DFT results

| Crystal | Space group | System | Theory | Remark | Result |
|---|---|---|---|---|---|
| intermetallic Mn2Fe5Co | R3m | (11-20) slab, slab thickness = 6.0 Å | PBEsol | doubtful | theoretical band gap 0.00 eV |
| Ga4Al4N7P | Cm | neutral P-on-Ga antisite (site 3 of 4), 32-atom cell | r²SCAN | - | average outward displacement of the defect's nearest neighbors -0.288 Å; largest atomic shift in the host crystal 0.492 Å |
| intermetallic Y5Zn2Bi | I4/mcm | In at the Zn position (In_Zn), substitution level 1/8 | HSE06 | doubtful: it includes the strain energy of another functional's geometry | substitution energy E_sub -0.44 eV |
| intermetallic TiV | P4/nmm | Hf at the Ti position (Hf_Ti), substitution level 1/16 | r²SCAN | - | cell length a 3.072 Å; unit-cell parameter c 6.526 Å; ⟨d⟩ from the doped site to its 13 NNs 2.946 Å; per-atom volume change ΔV/V0 0.963 % |
| TaO2F | Imma | Hf at the Ta position (Hf_Ta), substitution level 1/8 | PBEsol+U | doubtful | M_tot per cell 0.325 μ_B; largest local magnetic moment (spin contribution) 0.035 μ_B |
| MgBeZnTe3 (magnesium beryllium zinc telluride) | P3m1 | (11-20) slab, slab thickness = 6.4 Å | PBEsol | - | surface energy per unit area 0.34 J/m² |
| intermetallic Zr5Sc3Pb8 | Cm | - | PET-OMAD-S (machine-learned potential) | - | volume 24.1 Å³ per atom |
| intermetallic V5Co | Cmmm | - | PBEsol | - | N(E) within ~0.4 eV of EF 1.109 states/eV per atom |
| SnGeSeTe | Pm | neutral vacant Te site (Va_Te), 32-atom host supercell | PBEsol | - | average outward displacement of the defect's nearest neighbors -0.195 Å; largest atomic shift in the host crystal 0.637 Å |
| Ca2Pt2Pd2P3 (calcium platinum palladium phosphide) | I-4m2 | (100) slab, slab thickness = 4.1 Å | optB88-vdW | doubtful: it includes the strain energy of another functional's geometry | surface energy per unit area 1.32 J/m² |
| TiNiSi4 (titanium nickel silicide) | C2/m | neutral Ni-on-Si antisite (Ni_Si) (next to 1 Ni, 3 Si and 3 Ti), 36-atom host supercell | LDA | - | N(E) within ~0.4 eV of EF 0.393 states/eV per atom |
| intermetallic Pt2Al | Pnma | (100) slab, slab thickness = 8.1 Å | HSE06 | doubtful: it includes the strain energy of another functional's geometry | surface energy per unit area 2.00 J/m² |
| intermetallic LaRhAgGa2 | P4/nmm | (100) slab, slab thickness = 8.6 Å | OFR2 | - | N(E) within ~0.2 eV of EF 0.705 states/eV per atom |
| Sc2InN (scandium indium nitride) | P6_3/mmc | (10-10) slab, slab thickness = 14.0 Å | LDA | - | theoretical band gap 0.00 eV |
| RbAgI2 (rubidium silver iodide) | I-4m2 | neutral native Ag interstitial (Ag_i), 36-site supercell, all Δμ = 0 relative to the elemental phases | r²SCAN | - | ΔEf 2.09 eV |
| MgLaPt | P31m | neutral Mg vacancy, 27-atom cell | r²SCAN | - | average outward displacement of the defect's nearest neighbors 0.009 Å; largest atomic shift in the host crystal 0.208 Å |
| Mn2CoAl2B2 (manganese cobalt aluminum boride) | Cmmm | (100) slab, slab thickness = 7.1 Å | HSE06 | doubtful: it includes the strain energy of another functional's geometry | surface energy per unit area 1.41 J/m² |
| intermetallic Y3PtAu2In3 | P31m | neutral H interstitial (H_i), 27-site supercell, all Δμ = 0 relative to the elemental phases | SCAN+rVV10 | doubtful: it includes the strain energy of another functional's geometry | ΔEf -0.31 eV |
| MgSb2 | Cmce | - | PBEsol | - | theoretical band gap 0.00 eV |
| wurtzite ZnS | P6_3mc | neutral vacant Zn site (Va_Zn), 36-atom host supercell | r²SCAN | - | average outward displacement of the defect's nearest neighbors -0.021 Å; largest atomic shift in the host crystal 0.073 Å |
| Ta3NbP4 (tantalum niobium phosphide) | Imm2 | - | PET-OMat-S (machine-learned potential) | - | incompressibility 197 GPa |
| KIn5S8 | C2/m | neutral In vacancy (site 3 of 3), 28-atom cell | AM05 | doubtful: the cell, or its vacuum, may be too small for this result | largest local magnetic moment (spin contribution) 0.237 μ_B |
| SrMg2PtSi | I4mm | - | r2SCAN+D3(BJ) | - | N(E) within ~0.2 eV of EF 0.363 states/eV per atom |
| TaRuCoZn | F-43m | neutral Ru vacancy, 32-atom cell | r²SCAN | - | average outward displacement of the defect's nearest neighbors -0.096 Å; largest atomic shift in the host crystal 0.102 Å |
| CsNa2Bi | P-3m1 | neutral Na vacancy (6-fold site), 32-atom cell, from the pure elements | AM05 | doubtful: it includes the strain energy of another functional's geometry | ΔEf 1.22 eV |
| Ca2BiPO6 | Cmc2_1 | - | OFR2 | - | formation enthalpy -2.54 eV/atom |
| AgNCO | Cmcm | Si at the O position (Si_O), 12.5% Si substitution | r2SCAN+rVV10 | - | M_tot per cell 2 μ_B; largest local magnetic moment (spin contribution) 0.167 μ_B |
| Sr2Cu2ZnO2S2 | I4/mmm | (100) slab, slab thickness = 4.0 Å | PBEsol | - | surface energy per unit area 0.81 J/m² |
| CoNiTe4 (cobalt nickel telluride) | C2/m | (010) slab, slab thickness = 7.7 Å | r²SCAN | doubtful: it includes the strain energy of another functional's geometry | surface energy per unit area 0.71 J/m² |
| SrSnO3 (strontium tin oxide) | Cmcm | (110) slab, slab thickness = 12.2 Å | HSE06 | - | surface energy per unit area 1.04 J/m² |
| ScSeS | P2_1 | (100) slab, slab thickness = 7.4 Å | PBEsol | doubtful: the cells may differ in a second way, such as a distortion that only some of them made, so their differences needn't come from the stated change | IP 4.57 eV |
| HfZr4Se7Te3 | P3m1 | neutral vacant Se site (Va_Se) (site 2 of 7), 45-atom host supercell | MS1 | - | N(E) within ~0.4 eV of EF 0.312 states/eV per atom |